DFT results

CoGeNb2O8 in C2/m by derived from displacements and Berry phases for the dielectric response (r2SCAN+U) => ω_min of the polar optical modes 100 cm-1
LiSb2 in Fm-3m by a learned potential, on a structure that the potential relaxed and DFT didn't => volume after relaxation with a machine-learning interatomic potential instead of DFT 23.45 Å3/atom, energy of formation ΔEf from a machine-learned interatomic potential at the geometry optimized with that potential rather than DFT -0.181 eV/atom, MLP-predicted formation energy with respect to competing phases for a structure relaxed by the MLP only, without DFT 152 meV atom⁻¹
InGeAsSe in R3m by HSE06+D3 => computed direct gap Eg^dir 1.01 eV, ρ 5.58 g/cc, formation energy with respect to competing phases 62 meV atom⁻¹
K10Sn(PO4)4 in P1 by HSE06 hybrid DFT => computed energy gap 5.29 eV
ScTiRu2 in P4/mmm, (110) face by DFT (PBEsol) => work function φ 4.25 eV
TiV2O6 in P4_2/m by r2SCAN+U => elastic shear modulus 104 GPa, elastic modulus (E) 268 GPa
K6Hf2TiTe6Cl3 in P-31m by r2SCAN+rVV10 => average volume per atom 30.4 Å3/atom
Fe5B2N2F10 in P2_1 by r2SCAN+U => bulk modulus B 65 GPa
InTe2 in P-3m1 by r2SCAN+rVV10 => average volume per atom 30.2 Å3/atom
Ag2ZnTiTe4 in I-42m by r2SCAN meta-GGA => bulk modulus B 46 GPa
ZrNbC2 in P-3m1 by PBEsol with the coupling to phonons => electronic specific heat coefficient γ 3.79 mJ/(mol K²)
Ba3NbO6 in P1 by r2SCAN meta-GGA => ρ 5.70 g/cc, formation energy with respect to competing phases 93 meV atom⁻¹, cohesive energy of the solid 5.82 eV/atom
Ge4Si5O18 in C2/c by G₀W₀@r2SCAN (with r2SCAN's spin-orbit coupling added) => computed lowest direct G₀W₀ quasiparticle gap including SOC 7.68 eV, computed ΔEg (direct minus fundamental, SOC-corrected G0W0) 0.05 eV
Nd2NiPdO5 in P2/m by r2SCAN meta-GGA => elastic shear modulus 65 GPa, elastic modulus (E) 172 GPa
BaNiO3 in P6_3/mmc, temperature: 300, grain: 50 by Boltzmann equation in PET-MAD, on a structure that the potential relaxed and DFT didn't => mean phonon thermal conductivity κph at room temperature from the Peierls-Boltzmann equation with a learned interatomic potential 16.72 W/mK, MLIP-BTE lattice thermal conductivity κL in the best-conducting direction at room temperature 43.89 W/mK, min. principal κL (300 K, BTE, MLIP) 3.13 W/mK, max-to-min anisotropy ratio of the phonon thermal conductivity at room temperature from BTE calculations with a machine-learned force field 14.00, direction-averaged LTC in the isotopically pure limit at room temperature (MLP-based phonon BTE) 17.79 W/mK, avg. phonon linewidth/frequency (300 K, BTE, ML potential) 1.41 %
BaPbSi in Pmn2_1, temperature: 300 by r2SCAN meta-GGA => κL along c at room temperature (r2SCAN-BTE) 0.46 W/mK
RbBa4Zr4N8F in P4/nmm by r2SCAN meta-GGA => ΔEf -1.59 eV/atom
BeAl2SiN4 in I-42m by HSE06 hybrid DFT => computed direct gap Eg^dir 4.69 eV
Nb2AlB6 in P6/mmm by r2SCAN meta-GGA => average volume per atom 9.0 Å3/atom
LiSc2Cu in F-43m by r2SCAN meta-GGA => magnetization M 0.00 Bohr magnetons per atom
V3Cr3GaGe in Ia-3 by r2SCAN meta-GGA => average volume per atom 13.4 Å3/atom
ScAlTeO6 in P4_2nm, gap: HSE06, wavelength: 589, thickness: 500 by r2SCAN with spin-orbit coupling, by independent particles and with the shift to HSE06's gap, where absorption reaches 1 per μm (remark: 0.68 eV above the gap) => photon energy at α = 1 × 10⁴ cm⁻¹ including spin-orbit coupling (SOC) 4.97 eV
Cu4Zn in I4/m by r2SCAN meta-GGA => elastic shear modulus 51 GPa, elastic modulus (E) 137 GPa
CuHg2GaSe4 in I-42m, temperature: 300 by Boltzmann equation in the hybrid HSE06 => orientationally averaged κph at room temperature from the BTE with HSE06 force constants 1.37 W/mK, κL along the lowest-κ direction at room temperature (HSE06, BTE) 1.03 W/mK, anisotropy factor κ_lat(max)/κ_lat(min) at room temperature from the BTE with the HSE06 hybrid functional 1.49, avg. phonon linewidth/frequency (300 K, BTE, HSE06) 5.20 %, relative weight of the Wigner coherence term in κ_lat at room temperature (BTE with the HSE06 hybrid functional) 8.00 %
NiGa2S4 in P-3m1 by r2SCAN+rVV10 => highest magnetic moment on any atom 1.41 μB, magnetisation μ0M 0.00 T, energy of the lowest non-ferromagnetic order relative to the ferromagnetic state -10 meV per magnetic atom
Y2Cr3O12 in C222, wavelength: 193 by HSE06 with independent particles => absorption coefficient α at λ = 193 nm from the HSE06 band structure 50.68 per μm, independent-particle optical dielectric constant from the HSE06 band structure 3.74, Abbe value based on the HSE06 electronic structure 17.2
Ba3P in C2/m by DFT-LDA => ΔEf -0.60 eV/atom
KGaSb4 in Pnma, temperature: 600, bands: hse06, carriers: holes, doping: 19 by strained cells' levels (r2SCAN, without spin-orbit coupling) => valence-band deformation potential 2.6 eV
Na2S3 in C2/c by r2SCAN meta-GGA => high-frequency dielectric constant ε∞ (r2SCAN) 4.39
Cs2In2TeS3 in C2/c by r2SCAN+rVV10 => average volume per atom 34.1 Å3/atom
Y3AlTe4Se2 in Cmc2_1 by HSE06 hybrid DFT => computed direct gap Eg^dir 1.60 eV
chalcopyrite CuBTe2, temperature: 900, bands: hse06, carriers: electrons, doping: 19 by phonons at Γ and the response to a field (r2SCAN) => εs (AMSET input) 11.5, effective polar optical phonon energy 37 meV